First-principles data

Compound & Case & Theory & Remark & Relative energy vs. surface O [eV] \\
\hline
O at a subsurface interstitial site of Pd(111) & least strongly bound atom of the O adlayer (10.1 nm⁻², 6 per cell), lowest-energy site at a depth of 2.15 to 4.3 Å, other adatoms remaining on the surface & RPBE on rescaled rev-vdW-DF2 geometries & the same calculation in rev-vdW-DF2 missed its lab check on pure metals & 0.63 \\
O at a subsurface interstitial site of Ru(10-10) & least strongly bound atom of the O adlayer (10.1 nm⁻², 7 per cell), lowest-energy site at a depth of up to 2.15 Å, other adatoms remaining on the surface & rev-vdW-DF2 & this method missed its lab check on pure metals & 2.45 \\